Calculated properties

With r2SCAN+rVV10, we obtain for a C atom (in CH2O2; bonded to H and 2 O, and to Si of the surface) of reacted HCOOH (inserted into a surface Si-Si bond) on F–Si(100)(2×1) with one Si–F bond per dimer atom (0.85 nm⁻² coverage) (remark: other products may be lower) a bond length d(C-H) of 1.10 Å, a shortest C–O bond of 1.41 Å, a longest C–O bond of 1.42 Å, an adsorbate–substrate bond distance d(C–Si) of 1.93 Å and a perpendicular height above the outermost heavy atom of the adsorbate-free substrate of 0.0 Å.

With r2SCAN+rVV10, we obtain for the band of the symmetric C-H stretch of CH3 bonded to C (one mode per cell) at the reacting site after the step O-MoCl4* + AlEt3 → O-MoEtCl3* + AlEt2Cl (earlier: MoCl5 binds at O-H and loses Cl as HCl) on α-cristobalite SiO2(101) with 4.9 single silanols per nm² (1.6 nm² cell) (remark: not checked against measurements; the product may have lower forms) an infrared intensity I⊥ (per cell, field perpendicular to the surface plane) of 0.3 km/mol.

With TASK, we obtain for N on O's site with added F near the interface of amorphous HfO2 on amorphous In2O3 (0.6 Å into the amorphous In2O3 from interface 1) (remark: one site in one model; a metastable level in HSE06; the glass itself may hold the carrier; the defect moves or rebonds away from this site; includes a wider rearrangement of the stack; an unsure charge correction; its depth differs with its charge; the same calculation in HSE06 missed its lab check) a Fermi level above the amorphous In2O3 VBM at which charge states +3 and +2 have equal formation energy of 1.54 eV.

Calculations on layered hexagonal phase of AlN containing calcium at 8.33% and hafnium at 8.33% of the cation sites, constrained to stay flat (-2% biaxial strain relative to the wurtzite phase's (0001) plane, one Al40Ca4Hf4N48 SQS cell) with r2SCAN+rVV10 yield an effective coordination number around N of 3.1 and a mean bond length of nitrogen atoms of 1.815 Å.